Simulation summary

- In2PI in P-6m2, under 2 GPa: rev-vdW-DF2 lattice parameter a 4.128 Å, c-axis length 18.44 Å, volumetric mass density 4.728 g cm⁻³, average nearest-neighbour interatomic distance 2.788 Å, d_min(I–first shell) 3.102 Å, d_max from I to its first coordination shell 3.102 Å